When a complex of interstitial O and Ga replacing Al in sapphire (alumina) (charge +1, spin 1/2, about C1 symmetry, nucleus: Al with 6 O at 1.76 to 1.96 Å, 1.77 Å from the atom with the most spin) is calculated with DD-PBE0 on HSE06 geometries (remark: the isotropic part lacks core polarization), the isotropic ²⁷Al hyperfine coupling a is -18.0 MHz and the axial ²⁷Al hyperfine coupling b (A∥ = a + 2b) is 1.89 MHz.